First-principles data

We ran r²SCAN on Ir1 Mn4 Ni2 Pd1 (space group #65) (at 10 gigapascals) and found that its density of states within about 0.2 eV of the Fermi energy is 0.794 states/eV per atom, its spin polarisation in the vicinity of the Fermi level is 18.75 % and its maximum site-projected spin moment is 3.295 μB.